Simulation summary

With HSE06 hybrid DFT, we obtain for the (100) surface plane of orthorhombic CuScB (Cmcm, orthorhombic) (3.4 Å film) a calculated electronic band gap of 0.00 eV.
Calculations on a (110) film of In₂Ir (about 9 Å thick, with Mg for the outermost In) with DFT (PBEsol) yield a WF of 3.93 eV.
With r2SCAN meta-GGA, we obtain for cubic CdPd₃ (Pm3̄m, cubic) a DOS near E_F (about ±0.4 eV) of 0.831 states/eV per atom.
Calculations on the (112̄0) surface plane of trigonal SnInSb (P3m1, trigonal) (10.7 Å film) with HSE06 hybrid DFT yield a WF of 4.13 eV.
Calculations on rhombohedral Ni₉TiZrY (R3m, rhombohedral) with N12 yield a volume of 12.9 A^3/atom.
Calculations on the neutral Zr vacancy (V(Zr)) (site 3 of 3) in trigonal TiZr₃SeTe₇ (P3m1, trigonal) (36-atom cell) with r2SCAN+D3(BJ) yield an average nearest-neighbor outward relaxation at the defect site of 0.383 Å and a max. displacement of host atoms of 0.943 Å.
Calculations on Si substituting for Al (site 1 of 3) in La2PdCu3Al4 (P-4m2) (1 in 16) with DFT (PBEsol) yield a DOS near E_F (about ±0.4 eV) of 0.636 states/eV per atom.
With DFT (PBEsol), we obtain for the (100) surface plane of tetragonal Os₂CeSi₂ (I4/mmm, tetragonal) (4.2 Å film) a WF of 4.39 eV.
Calculations on the (001) surface plane of cubic Al₁₂Cr (Im3̄, cubic) (3.7 Å film) with HSE06 hybrid DFT yield a calculated electronic band gap of 0.00 eV.
Calculations on monoclinic CuBa₂P₂O₈ (C2/m, monoclinic) with vdW-DF-cx (remark: not the ground state) yield a largest local magnetic moment (spin contribution) of 0.000 Bohr magnetons.
Calculations on a substitutional Li impurity at the Au site (Li(Au)) in tetragonal AuSr₂ (I4/mcm, tetragonal) (1 in 8) with DFT (PBEsol) yield a DOS near E_F (about ±0.4 eV) of 0.811 states/eV per atom.
With r2SCAN meta-GGA, we obtain for the neutral Hf vacancy (V(Hf)) (next to 3 C and 3 N) in rhombohedral Hf₈C₅N₃ (R3̄m, rhombohedral) (32-atom cell) a DOS near E_F (about ±0.4 eV) of 0.112 states/eV per atom.
With PET-OMat-S+D3(BJ) (machine-learned potential), we obtain for Al2CS (I-42d) a min. optical phonon freq. at Γ (imag. as negative) of 183.7 cm-1.
Calculations on a neutral Ti-on-Ge antisite in TiGeO4 (Cmmm) (24-atom cell, from the pure elements) with PET-OMat-S (machine-learned potential) yield a formation energy E_f of -3.97 eV.
With DFT-LDA, we obtain for the neutral Sn vacancy (V(Sn)) (site 1 of 2) in triclinic Sn₂PbS₃ (P1̄, triclinic) (36-atom cell, from the pure elements) (remark: doubtful: it includes the strain energy of another functional's geometry) a formation energy E_f of 2.27 eV.
With r2SCAN meta-GGA, we obtain for the (001) surface plane of Hägg carbide (Fe₅C₂) (9.7 Å film) (remark: doubtful) a surface energy of 2.34 J m⁻².